MACE-MPA-0 (machine-learned potential) run on MgZnO2 (space group P3m1), P3m1 order with 50% unlike pairs finished: energy relative to the P3m1 order with 33% unlike pairs = -2.955 meV/atom